Calculated properties

- Y2Co3Si6 (P-3m1), neutral cobalt monovacancy (V(Co)): r²SCAN M_tot(with vacancy) − M_tot(pristine) 0.00 μB
- PbCdTeO6 (C2), neutral oxygen monovacancy (V(O)): r²SCAN M_tot(with vacancy) − M_tot(pristine) 0.00 μB
- ThZnAsN (R-3m), neutral nitrogen monovacancy (V(N)): r²SCAN (remark: unsure) M_tot(with vacancy) − M_tot(pristine) 0.00 μB
- Sr2BiI (R-3m), neutral iodine monovacancy (V(I)): r2SCAN+rVV10 M_tot(with vacancy) − M_tot(pristine) 1 μB
- SrFeGe2 (P21/m), neutral iron monovacancy (V(Fe)): r²SCAN M_tot(with vacancy) − M_tot(pristine) 2.05 μB
- Cs7Zn12InSe16 (P1), neutral zinc monovacancy (V(Zn)): r2SCAN+rVV10 M_tot(with vacancy) − M_tot(pristine) 0.00 μB
- ThAg2In (Fm-3m), neutral indium monovacancy (V(In)): r²SCAN M_tot(with vacancy) − M_tot(pristine) 0.00 μB
- 3R-MoSe2 (R3m), neutral Se vacancy: r2SCAN+rVV10 M_tot(with vacancy) − M_tot(pristine) 0.00 μB